DFT-HSE06 run on orthorhombic KPSr [Pnma, orthorhombic] finished: calculated band gap = 2.28 eV
DFT-r2SCAN run on tetragonal Cu2S [P43212, tetragonal] finished: calculated band gap = 0.89 eV [lab value: Cu2S (chalcocite, P21/c): band gap 1.2 eV (direct)]
DFT-r2SCAN run on BaCeAg2O4 [C2/m] finished: net moment = 0.00 μB per atom
G0W0@r2SCAN run on orthorhombic CdK2MgP2 [Ibam, orthorhombic], start: r²SCAN finished: least direct gap by G0W0 from r2SCAN = 2.21 eV, excess of the least direct gap over the band gap by G0W0 from r2SCAN = 0.02 eV
DFT-HSE06 run on zincblende FLi finished: calculated band gap = 10.11 eV [lab value: FLi (NaCl structure, Fm-3m): band gap 13.6 eV]
DFT-r2SCAN run on hexagonal B4MgW [P6/mmm, hexagonal] finished: net moment = 0.00 μB per atom
DFT-r2SCAN run on trigonal O6Sc2W [P321, trigonal] (remark: without LO-TO splitting) finished: top optical phonon = 850 cm⁻¹
DFT-r2SCAN run on tetragonal BeF4Hg [I41/a, tetragonal] finished: bulk modulus = 105 GPa